With DFT-LDA, we obtain for SnFe4Ti2Si (P4/mmm) (compare: mixture) a LDA equilibrium volume of 11.85 A^3/atom, a LDA formation energy of -0.526 eV atom⁻¹ and a maximum local magnetic moment (LDA) of 0.00 μ_B.

Calculations on Be4Pd3Ni (P4/mmm) (compare: mixture) with DFT-LDA yield a LDA equilibrium volume of 10.10 A^3/atom and a LDA formation energy of -0.592 eV atom⁻¹.

With DFT-LDA, we obtain for Y3Si2 (R-3) (compare: mixture) a LDA equilibrium volume of 23.02 A^3/atom and a LDA formation energy of -0.736 eV atom⁻¹.

Calculations on Zr2O3 (P-4m2) (compare: mixture) with DFT-LDA yield a LDA equilibrium volume of 10.80 A^3/atom and a LDA formation energy of -3.537 eV atom⁻¹.

Calculations on Nb3Y6C8 (P-31m) (compare: mixture) with DFT-LDA yield a LDA equilibrium volume of 14.27 A^3/atom, a LDA formation energy of -0.406 eV atom⁻¹ and a maximum local magnetic moment (LDA) of 0.00 μ_B.

Calculations on Mn15FeV4N20 (P4/m) (compare: mixture) with DFT-LDA yield a LDA equilibrium volume of 8.04 A^3/atom, a LDA formation energy of -0.584 eV atom⁻¹ and a maximum local magnetic moment (LDA) of 2.21 μ_B.

Calculations on B2 AlPd (compare: structure) with DFT-LDA yield a LDA equilibrium volume of 13.72 A^3/atom and a LDA formation energy of -0.919 eV atom⁻¹. Measurements on AlPd (phase not stated) find a formation enthalpy of -180 kJ/mol.

Calculations on SnMg2Te4 (I-4) (compare: mixture) with DFT-LDA yield a LDA equilibrium volume of 32.70 A^3/atom and a LDA formation energy of -0.481 eV atom⁻¹.

Calculations on Ru8Ag8O27 (C222) (compare: elements) with DFT-LDA yield a LDA equilibrium volume of 11.32 A^3/atom, a LDA formation energy of -0.887 eV atom⁻¹ and a maximum local magnetic moment (LDA) of 0.00 μ_B.

With DFT-LDA, we obtain for Ba10Au3I17 (P21/m) (compare: mixture) a LDA equilibrium volume of 37.14 A^3/atom and a LDA formation energy of -1.632 eV atom⁻¹.

With DFT-LDA, we obtain for Mg2Sc (P-3m1) (compare: mixture) a LDA equilibrium volume of 22.03 A^3/atom, a LDA formation energy of 0.000 eV atom⁻¹ and a maximum local magnetic moment (LDA) of 0.00 μ_B.

Calculations on Sn8PtSr7O24 (P4mm) (compare: mixture) with DFT-LDA yield a LDA equilibrium volume of 13.00 A^3/atom and a LDA formation energy of -2.381 eV atom⁻¹.

With DFT-LDA, we obtain for MgLa2Si2 (P4/mbm) (compare: mixture) a LDA equilibrium volume of 23.92 A^3/atom and a LDA formation energy of -0.669 eV atom⁻¹.